Calculated properties

| formula | symmetry | system | method | Seebeck coefficient α for a doping density of 1e+18/cm³ at 600 K [uV/K] | Seebeck coefficient α for a doping density of 1e+19/cm³ at 600 K [uV/K] | Seebeck coefficient α for a doping density of 1e+20/cm³ at 600 K [uV/K] | Seebeck coefficient α for a doping density of 1e+21/cm³ at 600 K [uV/K] |
|---|---|---|---|---|---|---|---|
| Mg₂P₂Se₆ | R3̄, No. 148 | free holes | HSE06 + spin-orbit coupling | 685 | 486 | 288 | 103 |